Relaxed structures from a DFT study of Ge on Ga's site in Ga7AlAs8 (F-43m)

They can include metastable forms and reference structures, such as a clean host or a free molecule. Learned potentials proposed many of the starting structures, and made any amorphous part.

A periodic cell (Al4As32Ga27Ge, charge +1), relaxed in r2SCAN:
64
Lattice="0 11.3396 0 -11.3396 0 0 0 0 11.3396" pbc="T T T"
Ga -8.49 2.849 0.018
Ga -5.671 5.67 0.003
Al -0.007 5.664 0.003
Ga -2.847 8.493 0.026
Al -5.676 11.333 0.002
As -7.08 1.42 1.412
As -1.423 1.415 1.421
As -4.248 4.243 1.413
As -9.919 4.259 1.413
As -7.097 7.093 1.415
As -1.424 7.075 1.418
As -9.926 9.916 1.421
As -4.264 9.917 1.418
Ga -8.499 0.03 2.839
Ga -11.31 2.841 2.84
Ga -5.668 2.837 2.834
Ga -8.504 5.671 2.835
Ga -2.844 5.667 2.838
Ga -5.673 8.496 2.839
Ga -0.033 8.491 2.843
Ga -2.846 11.308 2.844
As -4.251 1.415 4.248
As -1.419 4.246 4.243
As -7.087 4.252 4.247
As -9.925 7.089 4.248
As -7.096 9.92 4.243
As -9.93 1.408 4.264
As -4.263 7.077 4.259
As -1.422 9.916 4.26
Ga -8.504 2.837 5.66
Ga -2.839 2.838 5.664
Al -5.677 5.662 5.673
Ga -0.007 5.669 5.668
Ga -8.502 8.5 5.665
Ga -2.843 8.497 5.669
Ga -5.672 11.333 5.666
Al -0.008 11.332 5.673
As -7.09 1.423 7.083
As -1.419 1.421 7.076
As -9.918 4.251 7.084
As -4.25 4.255 7.084
As -7.085 7.089 7.084
As -1.419 7.093 7.092
As -9.92 9.921 7.076
As -4.246 9.922 7.09
Ga -2.844 0.031 8.495
Ga -5.666 2.837 8.497
Ga -0.024 2.847 8.488
Ga -8.503 5.675 8.498
Ga -2.836 5.672 8.499
Ga -11.31 8.496 8.496
Ga -5.668 8.502 8.499
Ga -8.493 11.314 8.487
As -9.914 1.425 9.911
As -4.269 1.412 9.926
As -7.086 4.254 9.912
As -1.417 4.259 9.915
As -9.93 7.07 9.925
As -4.251 7.088 9.919
As -7.082 9.921 9.916
As -1.424 9.916 9.92
Ge -11.336 0.003 11.331
Ga -2.842 2.841 11.304
Ga -8.502 8.496 11.306

A periodic cell (Al4As32Ga27Ge, charge -1), relaxed in r2SCAN with forces of up to 0.13 eV/Å left:
64
Lattice="0 11.3396 0 -11.3396 0 0 0 0 11.3396" pbc="T T T"
Ga -5.651 5.641 0.002
Ga -8.465 8.481 0.044
Ga -2.855 8.509 0.018
Al -5.674 11.332 0.009
Ga -2.789 2.795 0.078
Ga -8.511 2.86 0.052
As -1.288 1.323 1.288
As -7.086 1.422 1.437
As -4.24 4.251 1.431
As -7.043 7.053 1.432
As -1.418 7.092 1.418
As -4.247 9.948 1.438
As -9.937 4.271 1.454
As -9.862 9.899 1.507
Ga -2.777 0.1 2.778
Ga -0.079 2.794 2.789
Ga -5.672 2.853 2.847
Ga -8.505 5.679 2.847
Ga -2.847 5.69 2.846
Ga -5.662 8.518 2.837
Ga -8.509 0.05 2.893
Ga -0.018 8.509 2.854
As -4.249 1.432 4.248
As -1.432 4.25 4.239
As -1.437 9.947 4.247
As -9.956 1.45 4.28
As -7.094 4.265 4.268
As -9.925 7.09 4.265
As -4.272 7.098 4.271
As -7.09 9.934 4.26
Ga -0.001 5.641 5.649
Ga -5.655 0.003 5.654
Ga -8.513 2.847 5.677
Ga -2.847 2.852 5.671
Al -5.687 5.682 5.687
Ga -8.512 8.518 5.677
Ga -2.838 8.518 5.661
Al -0.01 11.333 5.675
As -1.432 7.051 7.041
As -7.063 1.428 7.062
As -1.438 1.422 7.087
As -9.932 4.251 7.103
As -4.268 4.264 7.094
As -7.105 7.092 7.104
As -9.93 9.932 7.088
As -4.261 9.934 7.089
Ga -2.894 0.049 8.509
Ga -8.497 0.055 8.497
Ga -5.678 2.846 8.512
Ga -0.052 2.86 8.51
Ga -8.529 5.676 8.528
Ga -2.848 5.68 8.504
Ga -5.677 8.517 8.511
Ga -0.047 8.479 8.463
As -9.938 1.489 9.938
As -7.103 4.251 9.931
As -1.453 4.271 9.935
As -9.938 7.101 9.937
As -4.266 7.089 9.926
As -7.088 9.932 9.928
As -1.507 9.898 9.861
As -4.279 1.45 9.956
Ge -10.526 10.488 10.526
Al 0.001 5.663 11.338

A periodic cell (Al4As32Ga27Ge, atomic moments summing to 0.6 μB), relaxed in r2SCAN with forces of up to 0.12 eV/Å left:
64
Lattice="0 11.3396 0 -11.3396 0 0 0 0 11.3396" pbc="T T T"
Ga -8.505 2.835 0.019
Ga -5.681 5.658 0.008
Al -0.009 5.663 0.004
Ga -2.839 8.5 0.003
Al -5.677 11.331 0.004
Ge -0.026 11.313 0.02
As -7.079 1.421 1.417
As -1.428 1.461 1.423
As -9.919 4.261 1.418
As -4.247 4.258 1.415
As -7.082 7.093 1.415
As -1.416 7.09 1.413
As -9.879 9.912 1.423
As -4.249 9.924 1.413
Ga -11.322 2.848 2.85
Ga -5.664 2.838 2.835
Ga -8.501 5.676 2.835
Ga -2.839 5.676 2.834
Ga -5.664 8.501 2.834
Ga -0.006 8.5 2.836
Ga -2.84 11.334 2.836
Ga -8.492 0.018 2.85
As -7.087 4.253 4.247
As -1.419 4.258 4.241
As -7.082 9.92 4.242
As -1.417 9.923 4.246
As -9.93 1.41 4.263
As -4.256 1.414 4.253
As -9.927 7.084 4.252
As -4.261 7.079 4.256
Ga -8.505 2.834 5.667
Ga -2.839 2.839 5.66
Al -5.676 5.663 5.673
Ga -0.013 5.659 5.676
Ga -8.501 8.501 5.659
Ga -2.839 8.5 5.66
Ga -5.681 11.327 5.676
Al -0.008 11.331 5.672
As -7.093 1.421 7.089
As -1.421 1.421 7.074
As -9.92 4.247 7.089
As -4.251 4.253 7.084
As -7.087 7.089 7.084
As -1.42 7.093 7.078
As -9.919 9.919 7.074
As -4.247 9.92 7.078
Ga -2.855 0.019 8.486
Ga -5.671 2.835 8.502
Ga -0.023 2.835 8.5
Ga -8.506 5.669 8.501
Ga -2.839 5.677 8.498
Ga -11.321 8.485 8.486
Ga -5.663 8.501 8.497
Ga -8.505 11.317 8.5
As -9.926 1.414 9.922
As -4.268 1.409 9.926
As -7.094 4.246 9.916
As -1.422 4.261 9.915
As -9.931 7.072 9.926
As -4.256 7.084 9.924
As -7.079 9.918 9.915
As -1.429 9.911 9.873
Ga -2.855 2.848 11.316
Ga -8.492 8.484 11.317

A periodic cell (Al4As32Ga27Ge, charge +1), relaxed in r2SCAN:
64
Lattice="0 11.3396 0 -11.3396 0 0 0 0 11.3396" pbc="T T T"
Al -5.67 11.335 0
As -7.076 1.422 1.413
As -1.421 1.415 1.417
As -9.904 4.263 1.404
As -4.254 4.255 1.413
As -7.083 7.093 1.409
As -1.411 7.099 1.411
As -9.916 9.915 1.413
As -4.241 9.93 1.411
Ge -11.329 2.843 2.825
Ga -5.664 2.836 2.83
Ga -2.838 5.685 2.806
Ga -11.336 8.507 2.831
Ga -5.659 8.508 2.836
Ga -8.494 11.338 2.806
Ga -8.486 5.686 2.855
Ga -2.843 11.33 2.864
As -7.074 4.255 4.245
As -7.091 9.927 4.249
As -9.929 1.408 4.259
As -4.267 1.411 4.257
As -1.421 4.252 4.254
As -9.921 7.094 4.25
As -4.252 7.074 4.256
As -1.418 9.911 4.25
Ga -2.843 2.804 5.677
Ga -8.495 2.862 5.667
Ga -11.312 5.678 5.676
Al -5.671 5.669 5.674
Ga -8.499 8.507 5.668
Ga -2.839 8.499 5.667
Ga -5.675 11.331 5.677
Al -0.033 11.325 5.682
As -7.092 1.42 7.08
As -1.417 1.417 7.096
As -9.915 4.254 7.092
As -4.241 4.257 7.078
As -7.082 7.093 7.082
As -1.416 7.084 7.08
As -9.912 9.931 7.077
As -4.249 9.919 7.089
Ga -8.498 -0.001 8.501
Ga -2.838 0.001 8.508
Ga -11.336 2.837 8.499
Ga -5.66 2.833 8.499
Ga -8.498 5.682 8.5
Ga -2.834 5.675 8.501
Ga -11.334 8.509 8.498
Ga -5.668 8.505 8.502
As -9.921 1.417 9.913
As -4.252 1.412 9.932
As -7.083 4.26 9.915
As -1.412 4.256 9.908
As -9.921 7.083 9.925
As -4.251 7.089 9.921
As -7.08 9.925 9.915
As -1.415 9.927 9.923
Ga -8.487 2.812 11.319
Ga -2.839 2.863 11.322
Ga -5.667 5.674 11.334
Al -0.024 5.678 11.328
Ga -8.498 8.507 11.325
Ga -2.833 8.508 11.333
Ga -11.312 11.332 11.33

A periodic cell (Al4As32Ga27Ge, charge -1), relaxed in r2SCAN with forces of up to 0.12 eV/Å left:
64
Lattice="0 11.3396 0 -11.3396 0 0 0 0 11.3396" pbc="T T T"
Ga -8.452 2.778 0.004
Ga -5.663 5.656 0.014
Ga -8.512 8.474 -0.001
Ga -2.819 8.506 0.006
Ga -11.294 11.301 0.001
Al -5.67 11.308 0.008
Al -0.009 5.61 0.06
As -1.447 1.364 1.349
As -7.063 1.37 1.439
As -9.796 4.239 1.431
As -4.233 4.248 1.422
As -7.078 7.082 1.426
As -1.421 7.098 1.438
As -9.884 9.912 1.439
As -4.238 9.919 1.422
Ge -0.8 3.672 1.997
Ga -5.67 2.843 2.827
Ga -5.689 8.537 2.837
Ga -0.002 8.516 2.834
Ga -8.552 0.049 2.926
Ga -8.451 5.666 2.891
Ga -2.883 5.735 2.888
Ga -2.821 11.334 2.853
As -10.031 1.528 4.142
As -4.248 1.416 4.254
As -7.063 4.231 4.3
As -1.447 4.32 4.306
As -9.912 7.089 4.262
As -4.312 7.132 4.286
As -7.092 9.933 4.269
As -1.393 9.932 4.275
Al -11.248 0.04 5.629
Ga -8.552 2.744 5.621
Ga -2.821 2.817 5.675
Ga -11.294 5.668 5.708
Al -5.67 5.661 5.701
Ga -8.489 8.501 5.685
Ga -2.824 8.509 5.669
Ga -5.657 11.331 5.678
As -7.092 1.401 7.076
As -1.393 1.395 7.078
As -9.885 4.231 7.098
As -4.239 4.248 7.091
As -7.086 7.076 7.113
As -1.403 7.086 7.09
As -9.909 9.918 7.092
As -4.239 9.913 7.096
Ga -2.825 0 8.5
Ga -5.689 2.832 8.473
Ga -0.002 2.835 8.493
Ga -8.511 5.67 8.535
Ga -2.819 5.663 8.504
Ga -11.328 8.505 8.505
Ga -5.658 8.496 8.513
Ga -8.489 11.324 8.509
As -9.913 1.408 9.92
As -4.312 1.383 9.877
As -7.078 4.244 9.928
As -1.421 4.231 9.913
As -9.963 7.062 9.947
As -4.241 7.076 9.933
As -7.086 9.896 9.934
As -1.403 9.92 9.923
Ga -2.885 2.781 11.274

A periodic cell (Al4As32Ga27Ge, atomic moments summing to 0.6 μB), relaxed in r2SCAN with forces of up to 0.12 eV/Å left:
64
Lattice="0 11.3396 0 -11.3396 0 0 0 0 11.3396" pbc="T T T"
Al -0.021 5.668 0
As -7.074 1.417 1.41
As -1.426 1.412 1.37
As -9.918 4.254 1.414
As -4.25 4.256 1.412
As -7.087 7.088 1.415
As -1.416 7.1 1.408
As -9.915 9.92 1.413
As -4.251 9.923 1.414
Ga -5.666 2.837 2.83
Ga -2.848 5.693 2.817
Ga -11.336 8.505 2.831
Ga -5.67 8.499 2.845
Ga -8.486 11.329 2.82
Ga -2.837 11.337 2.836
Ge -0.019 2.813 2.854
Ga -8.5 5.673 2.852
As -4.25 1.421 4.248
As -7.078 9.93 4.249
As -1.41 9.927 4.243
As -9.884 1.402 4.265
As -7.073 4.258 4.251
As -1.426 4.297 4.256
As -9.917 7.097 4.255
As -4.25 7.088 4.256
Ga -8.487 2.848 5.677
Ga -2.836 2.831 5.671
Ga -11.324 5.685 5.683
Al -5.664 5.672 5.674
Ga -8.496 8.512 5.67
Ga -2.833 8.507 5.662
Ga -5.665 11.338 5.67
Al -0.004 11.33 5.677
As -7.078 1.419 7.077
As -1.409 1.424 7.082
As -9.915 4.254 7.088
As -4.251 4.255 7.085
As -7.083 7.089 7.086
As -1.415 7.097 7.077
As -9.917 9.921 7.087
As -4.244 9.925 7.083
Ga -2.833 0.006 8.5
Ga -11.336 2.837 8.502
Ga -5.67 2.823 8.509
Ga -8.503 5.676 8.509
Ga -2.836 5.678 8.495
Ga -5.665 8.507 8.5
Ga -0.004 8.497 8.51
Ga -8.494 11.337 8.495
As -9.916 1.413 9.91
As -4.25 1.411 9.92
As -7.088 4.253 9.92
As -1.416 4.26 9.907
As -9.927 7.077 9.931
As -4.254 7.087 9.922
As -7.083 9.921 9.919
As -1.415 9.93 9.91
Ga -8.5 2.815 11.334
Ga -2.848 2.851 11.315
Ga -5.676 5.669 11.338
Ga -8.503 8.498 11.332
Ga -2.835 8.513 11.331
Ga -11.323 11.324 11.322
Al -5.665 11.334 11.336

A periodic cell (Al4As32Ga27Ge, charge -1), relaxed in r2SCAN:
64
Lattice="0 11.3396 0 -11.3396 0 0 0 0 11.3396" pbc="T T T"
Ga -8.518 2.821 0.011
Ga -5.687 5.652 0.008
Al -0.009 5.666 0.003
Al -5.674 11.331 0.003
Ge -0.076 11.264 0.072
As -7.081 1.417 1.419
As -1.437 1.526 1.433
As -9.922 4.258 1.419
As -4.254 4.278 1.416
As -7.062 7.086 1.416
As -1.412 7.105 1.408
As -9.814 9.903 1.434
As -4.235 9.928 1.408
Ga -2.828 0.024 2.825
Ga -5.662 2.839 2.831
Ga -8.501 5.678 2.831
Ga -2.835 5.682 2.831
Ga -11.316 8.512 2.825
Ga -5.658 8.505 2.83
Ga -8.478 0.001 2.867
Ga 0.001 2.862 2.866
As -7.089 4.251 4.248
As -1.42 4.277 4.249
As -7.063 9.92 4.249
As -1.411 9.929 4.232
As -9.928 1.412 4.258
As -4.257 1.415 4.253
As -9.925 7.083 4.254
As -4.256 7.084 4.252
Ga -8.508 2.832 5.672
Ga -2.836 2.839 5.658
Al -5.675 5.665 5.671
Ga -0.012 5.652 5.681
Ga -8.501 8.504 5.658
Ga -2.834 8.505 5.653
Ga -5.688 11.328 5.682
Al -0.008 11.332 5.67
As -7.098 1.417 7.093
As -1.425 1.417 7.078
As -9.923 4.242 7.093
As -4.252 4.252 7.085
As -7.088 7.088 7.085
As -1.42 7.085 7.057
As -9.923 9.916 7.078
As -4.255 9.92 7.057
Ga -2.873 0 8.473
Ga -5.677 2.831 8.503
Ga -0.017 2.821 8.515
Ga -8.508 5.662 8.503
Ga -2.834 5.679 8.498
Ga -5.661 8.505 8.498
Ga 0 8.467 8.473
Ga -8.519 11.323 8.515
As -1.437 9.903 9.809
As -9.949 1.391 9.945
As -4.262 1.412 9.923
As -7.097 4.242 9.917
As -1.425 4.257 9.92
As -9.928 7.077 9.923
As -4.258 7.082 9.922
As -7.083 9.915 9.92
Ga -2.873 2.861 11.337
Ga -8.479 8.467 11.337
Ga -2.828 8.512 11.311

A periodic cell (Al8As64Ga55Ge, atomic moments summing to 0.6 μB), relaxed in r2SCAN:
128
Lattice="-11.3396 0 11.3396 0 11.3396 11.3396 -11.3396 11.3396 0" pbc="T T T"
Ga -2.847 2.841 0.01
As -4.262 4.256 1.422
As -7.092 7.085 1.417
As -9.915 9.892 1.425
As -1.481 1.438 1.493
Ga -5.672 2.832 2.843
Ga -2.837 5.667 2.839
Ga -5.67 8.502 2.834
Ga -0.005 2.848 2.853
As -9.928 7.088 4.247
As -4.261 1.417 4.264
As -7.086 4.254 4.256
As -1.421 4.257 4.265
As -4.255 7.086 4.255
As -12.762 9.922 4.264
As -7.09 9.921 4.253
As -9.925 12.76 4.256
Ga -5.674 0.012 5.67
Ga -8.5 2.834 5.673
Ga -2.842 2.834 5.672
Ga -11.339 5.672 5.673
Al -5.673 5.673 5.672
Ga -14.178 8.503 5.678
Ga -8.51 8.501 5.671
Ga -2.834 8.5 5.671
Al -11.343 11.344 5.671
As -7.078 1.419 7.081
As -9.922 4.254 7.083
As -4.257 4.255 7.084
As -12.758 7.082 7.093
As -7.089 7.087 7.088
As -1.419 7.081 7.09
As -15.598 9.925 7.084
As -9.929 9.922 7.082
As -4.256 9.919 7.088
As -12.762 12.755 7.086
As -7.09 12.756 7.092
As -9.927 15.589 7.085
Ga -11.333 2.839 8.499
Ga -5.67 2.835 8.501
Ga -14.17 5.66 8.511
Ga -8.504 5.666 8.506
Ga -2.839 5.664 8.505
Ga -17.005 8.504 8.503
Ga -11.338 8.503 8.507
Ga -5.672 8.5 8.51
Ga -14.178 11.337 8.504
Ga -8.507 11.331 8.507
Ga -2.837 11.342 8.506
Ga -11.346 14.172 8.505
As -9.849 1.435 9.865
As -12.748 4.243 9.935
As -7.08 4.255 9.921
As -15.588 7.084 9.921
As -9.919 7.085 9.921
As -4.25 7.084 9.925
As -18.419 9.923 9.923
As -12.757 9.921 9.923
As -7.084 9.921 9.928
As -1.435 9.871 9.906
As -15.594 12.757 9.918
As -9.922 12.756 9.922
As -4.252 12.756 9.926
As -12.756 15.594 9.926
As -7.086 15.586 9.925
As -9.916 18.412 9.915
Ge -11.352 0.036 11.33
Ga -8.491 2.847 11.337
Ga -17.009 5.672 11.34
Al -11.341 5.678 11.339
Ga -5.675 5.673 11.335
Ga -14.174 8.504 11.342
Ga -8.506 8.503 11.341
Al -17.007 11.344 11.338
Ga -11.34 11.339 11.341
Al -5.673 11.344 11.341
Ga -14.176 14.172 11.337
Ga -8.505 14.171 11.346
Al -11.341 17.012 11.339
Ga -14.19 19.83 11.358
As -9.934 4.246 12.748
As -12.76 7.083 12.761
As -7.092 7.082 12.758
As -15.599 9.921 12.753
As -9.924 9.921 12.757
As -4.264 9.922 12.758
As -18.427 12.756 12.753
As -12.758 12.755 12.759
As -7.086 12.754 12.762
As -15.598 15.589 12.752
As -9.927 15.594 12.754
As -12.766 18.413 12.763
Ga -8.511 5.663 14.17
Ga -11.341 8.503 14.175
Ga -5.677 8.504 14.175
Ga -19.847 11.349 14.175
Ga -14.174 11.331 14.174
Ga -8.503 11.336 14.178
Ga -17.012 14.176 14.175
Ga -11.335 14.171 14.175
Ga -14.181 16.998 14.18
Ga -8.506 17.005 14.177
Ga -11.363 19.838 14.181
Ga -14.21 22.667 14.208
As -9.921 7.084 15.588
As -12.755 9.92 15.598
As -7.085 9.923 15.597
As -15.589 12.756 15.589
As -9.917 12.757 15.594
As -18.423 15.597 15.593
As -12.754 15.586 15.597
As -15.591 18.43 15.59
Ga -11.342 5.674 17.007
Ga -8.506 8.505 17.005
Ga -17.01 11.345 17.01
Al -11.339 11.344 17.005
Ga -19.841 14.179 17.008
Ga -14.174 14.173 17.015
Al -17.009 17.017 17.007
As -9.926 9.925 18.419
As -12.752 12.753 18.431
As -15.594 15.598 18.421
As -18.426 18.429 18.424
Ga -17.004 14.177 19.842
Ga -19.837 17.001 19.836
Ga -22.664 19.827 19.831
Ga -19.813 22.668 19.812
Ga -19.837 19.834 22.661

A periodic cell (Al8As64Ga55Ge, charge +1), relaxed in r2SCAN:
128
Lattice="-11.3396 0 11.3396 0 11.3396 11.3396 -11.3396 11.3396 0" pbc="T T T"
Ge -0.002 -0.001 0.003
As -1.424 1.424 1.424
As -4.252 4.251 1.424
As -7.088 7.086 1.423
As -9.916 9.915 1.421
As -4.251 1.421 4.252
As -7.086 4.253 4.254
As -1.424 4.251 4.252
As -9.919 7.089 4.251
As -4.256 7.083 4.255
As -12.758 9.922 4.265
As -7.09 9.916 4.251
As -9.923 12.757 4.266
Al -5.67 5.667 5.671
Ga -8.507 8.506 5.678
Al -11.339 11.338 5.679
Ga -14.172 14.171 5.678
As -7.087 1.422 7.087
As -9.917 4.251 7.089
As -4.254 4.253 7.086
As -12.758 7.086 7.088
As -7.085 7.085 7.085
As -1.423 7.087 7.088
As -15.592 9.921 7.089
As -9.923 9.923 7.09
As -4.251 9.916 7.089
As -12.754 12.754 7.089
As -7.087 12.757 7.088
As -9.922 15.591 7.089
Ga -8.507 5.677 8.508
Ga -11.34 8.505 8.505
Ga -5.678 8.506 8.508
Ga -14.174 11.339 8.506
Ga -8.506 11.34 8.506
Ga -17.002 14.172 8.507
Ga -11.34 14.173 8.507
Ga -14.173 17.001 8.507
As -9.919 1.419 9.919
As -12.757 4.263 9.922
As -7.089 4.251 9.918
As -15.592 7.087 9.922
As -9.925 7.09 9.925
As -4.251 7.089 9.919
As -18.416 9.923 9.923
As -12.757 9.922 9.922
As -7.09 9.924 9.924
As -1.421 9.916 9.916
As -15.59 12.755 9.925
As -9.923 12.756 9.923
As -4.266 12.757 9.922
As -12.756 15.59 9.924
As -7.089 15.591 9.922
As -9.924 18.414 9.923
Al -11.34 5.679 11.339
Ga -14.174 8.506 11.34
Ga -8.505 8.505 11.34
Al -17 11.339 11.34
Ga -11.34 11.338 11.34
Al -5.679 11.339 11.339
Ga -14.173 14.173 11.34
Ga -8.507 14.173 11.34
Ga -17.009 17.008 11.345
Al -11.34 16.999 11.34
Ga -19.831 14.188 11.368
Ga -14.188 19.831 11.37
As -9.923 4.263 12.756
As -12.754 7.09 12.754
As -7.088 7.086 12.758
As -15.59 9.924 12.756
As -9.922 9.922 12.757
As -4.264 9.922 12.757
As -18.416 12.757 12.756
As -12.756 12.756 12.756
As -7.089 12.754 12.754
As -15.593 15.591 12.759
As -9.924 15.589 12.756
As -12.757 18.414 12.757
Ga -14.171 5.678 14.172
Ga -17.001 8.506 14.173
Ga -11.34 8.506 14.174
Ga -14.174 11.34 14.173
Ga -8.506 11.339 14.174
Ga -19.831 11.369 14.189
Ga -22.649 14.189 14.19
Ga -17.007 14.18 14.181
Ga -11.34 14.173 14.173
Ga -5.678 14.17 14.173
Ga -19.84 17.012 14.18
Ga -14.181 17.006 14.181
Ga -8.507 17.001 14.174
Ga -17.013 19.838 14.18
Ga -11.37 19.83 14.189
Ga -14.189 22.649 14.189
As -9.922 7.087 15.592
As -12.757 9.924 15.589
As -7.089 9.921 15.592
As -15.593 12.757 15.593
As -9.926 12.755 15.59
As -18.425 15.596 15.594
As -12.759 15.591 15.592
As -15.595 18.425 15.595
Ga -14.172 8.506 17.001
Ga -17.01 11.344 17.01
Al -11.341 11.339 17
Ga -19.837 14.181 17.013
Ga -14.181 14.18 17.007
Ga -8.507 14.171 17.001
Ga -22.673 17.008 17.01
Al -17.01 17.01 17.009
Ga -11.345 17.008 17.01
Ga -19.84 19.839 17.007
Ga -14.181 19.838 17.013
Ga -17.009 22.672 17.009
As -9.924 9.924 18.416
As -12.757 12.757 18.415
As -15.594 15.596 18.424
As -18.424 18.426 18.423
Ga -14.189 11.369 19.831
Ga -17.013 14.181 19.837
Ga -11.368 14.188 19.831
Ga -19.838 17.007 19.838
Ga -14.181 17.012 19.839
Ga -22.65 19.828 19.829
Ga -17.007 19.838 19.84
Ga -19.83 22.651 19.829
Ga -14.19 14.19 22.65
Ga -19.829 19.828 22.65
Ga -17.009 17.008 22.673

A periodic cell (Al4As32Ga27Ge, charge +1), relaxed in HSE06:
64
Lattice="0 11.3396 0 -11.3396 0 0 0 0 11.3396" pbc="T T T"
Ga -8.49 2.849 0.018
Ga -5.671 5.67 0.003
Al -0.007 5.664 0.003
Ga -2.847 8.493 0.026
Al -5.676 11.333 0.002
As -7.08 1.42 1.412
As -1.423 1.415 1.421
As -4.248 4.243 1.413
As -9.919 4.259 1.413
As -7.097 7.093 1.415
As -1.424 7.075 1.418
As -9.926 9.916 1.421
As -4.264 9.917 1.418
Ga -8.499 0.03 2.839
Ga -11.31 2.841 2.84
Ga -5.668 2.837 2.834
Ga -8.504 5.671 2.835
Ga -2.844 5.667 2.838
Ga -5.673 8.496 2.839
Ga -0.033 8.491 2.843
Ga -2.846 11.308 2.844
As -4.251 1.415 4.248
As -1.419 4.246 4.243
As -7.087 4.252 4.247
As -9.925 7.089 4.248
As -7.096 9.92 4.243
As -9.93 1.408 4.264
As -4.263 7.077 4.259
As -1.422 9.916 4.26
Ga -8.504 2.837 5.66
Ga -2.839 2.838 5.664
Al -5.677 5.662 5.673
Ga -0.007 5.669 5.668
Ga -8.502 8.5 5.665
Ga -2.843 8.497 5.669
Ga -5.672 11.333 5.666
Al -0.008 11.332 5.673
As -7.09 1.423 7.083
As -1.419 1.421 7.076
As -9.918 4.251 7.084
As -4.25 4.255 7.084
As -7.085 7.089 7.084
As -1.419 7.093 7.092
As -9.92 9.921 7.076
As -4.246 9.922 7.09
Ga -2.844 0.031 8.495
Ga -5.666 2.837 8.497
Ga -0.024 2.847 8.488
Ga -8.503 5.675 8.498
Ga -2.836 5.672 8.499
Ga -11.31 8.496 8.496
Ga -5.668 8.502 8.499
Ga -8.493 11.314 8.487
As -9.914 1.425 9.911
As -4.269 1.412 9.926
As -7.086 4.254 9.912
As -1.417 4.259 9.915
As -9.93 7.07 9.925
As -4.251 7.088 9.919
As -7.082 9.921 9.916
As -1.424 9.916 9.92
Ge -11.336 0.003 11.331
Ga -2.842 2.841 11.304
Ga -8.502 8.496 11.306

A periodic cell (Al4As32Ga27Ge, net moment 1 μB), relaxed in HSE06:
64
Lattice="0 11.3396 0 -11.3396 0 0 0 0 11.3396" pbc="T T T"
Ga -8.509 2.831 0.015
Ga -5.681 5.659 0.007
Al -0.006 5.666 0.002
Al -5.673 11.333 0.002
Ge -0.041 11.299 0.037
As -7.08 1.418 1.417
As -1.431 1.483 1.427
As -9.922 4.26 1.416
As -4.253 4.263 1.418
As -7.077 7.087 1.418
As -1.415 7.094 1.41
As -9.857 9.909 1.427
As -4.246 9.925 1.411
Ga -2.835 0.004 2.83
Ga -5.664 2.838 2.834
Ga -8.502 5.676 2.834
Ga -2.837 5.677 2.832
Ga -11.336 8.505 2.83
Ga -5.663 8.503 2.833
Ga -8.483 0.013 2.855
Ga -11.327 2.857 2.855
As -7.089 4.251 4.25
As -1.423 4.262 4.249
As -7.077 9.918 4.248
As -1.415 9.925 4.241
As -9.929 1.411 4.258
As -4.257 1.413 4.252
As -9.927 7.083 4.253
As -4.259 7.081 4.255
Ga -8.507 2.833 5.669
Ga -2.839 2.838 5.66
Al -5.676 5.664 5.671
Ga -0.011 5.659 5.676
Ga -8.501 8.501 5.66
Ga -2.837 8.503 5.659
Ga -5.681 11.329 5.676
Al -0.007 11.333 5.669
As -7.095 1.417 7.09
As -1.421 1.418 7.076
As -9.923 4.245 7.09
As -4.255 4.252 7.085
As -7.088 7.085 7.085
As -1.422 7.087 7.073
As -9.922 9.919 7.076
As -4.253 9.918 7.073
Ga -2.859 0.013 8.478
Ga -5.674 2.833 8.502
Ga -0.02 2.831 8.504
Ga -8.507 5.666 8.502
Ga -2.838 5.676 8.498
Ga -11.327 8.481 8.478
Ga -5.664 8.502 8.498
Ga -8.508 11.32 8.504
As -9.94 1.4 9.935
As -4.262 1.411 9.924
As -7.095 4.244 9.918
As -1.421 4.26 9.918
As -9.929 7.077 9.924
As -4.257 7.083 9.923
As -7.08 9.919 9.918
As -1.431 9.909 9.853
Ga -2.859 2.856 11.323
Ga -8.484 8.48 11.323
Ga -2.835 8.505 11.331

A periodic cell (Al4As32Ga27Ge, charge -1), relaxed in HSE06:
64
Lattice="0 11.3396 0 -11.3396 0 0 0 0 11.3396" pbc="T T T"
Ga -8.517 2.86 0.049
Ga -5.649 5.643 0.005
Al 0 5.661 -0.001
Ga -8.474 8.482 0.046
Ga -2.856 8.516 0.023
Al -5.671 11.331 0.007
Ga -2.775 2.778 0.1
As -1.251 1.29 1.25
As -7.086 1.421 1.431
As -4.237 4.246 1.429
As -7.045 7.054 1.432
As -1.418 7.091 1.417
As -4.239 9.96 1.444
As -9.949 4.26 1.456
As -9.87 9.908 1.503
Ga -2.758 0.121 2.758
Ga -5.67 2.849 2.848
Ga -0.1 2.777 2.774
Ga -8.513 5.678 2.843
Ga -2.848 5.688 2.848
Ga -5.659 8.522 2.834
Ga -8.51 0.05 2.891
Ga -0.023 8.516 2.854
As -4.24 1.424 4.24
As -1.429 4.245 4.236
As -1.444 9.96 4.239
As -9.965 1.452 4.269
As -7.098 4.265 4.265
As -9.93 7.092 4.262
As -4.273 7.099 4.272
As -7.089 9.933 4.26
Ga -0.006 5.642 5.649
Ga -5.652 0.006 5.651
Ga -8.518 2.841 5.674
Ga -2.849 2.85 5.67
Al -5.688 5.68 5.687
Ga -8.519 8.522 5.678
Ga -2.835 8.522 5.658
Al -0.007 11.331 5.671
As -1.433 7.054 7.044
As -7.062 1.428 7.062
As -1.432 1.421 7.085
As -9.933 4.251 7.101
As -4.266 4.265 7.097
As -7.104 7.096 7.104
As -9.932 9.935 7.098
As -4.261 9.933 7.088
Ga -2.892 0.049 8.51
Ga -8.5 0.06 8.5
Ga -5.675 2.841 8.517
Ga -0.049 2.86 8.517
Ga -8.53 5.677 8.529
Ga -2.844 5.677 8.513
Ga -5.678 8.521 8.517
Ga -0.048 8.481 8.473
As -9.943 1.486 9.943
As -7.102 4.251 9.932
As -1.456 4.26 9.948
As -9.939 7.102 9.939
As -4.263 7.092 9.929
As -7.097 9.935 9.931
As -1.504 9.907 9.87
As -4.269 1.453 9.965
Ge -10.531 10.496 10.53
